clean W(110), Cl atom (bonded to 3 W of the surface; one of 2 alike) of reacted SiH2Cl2 (split into SiH2 (on W) and 2 × Cl (on W)), adsorption density 0.88 nm⁻²; r²SCAN+rVV10 (remark: other products may be lower); smallest r(Cl–W) to a substrate atom: 2.48 Å; d_max(Cl–W_surf): 2.59 Å; vertical distance above the highest heavy atom of the adsorbate-free surface: 1.9 Å